{"formula": "Pb2TiO4", "sg": "I4/mmm, No. 139", "xc": "GLLB-SC", "calculated VBM–CBM gap [eV]": 2.77}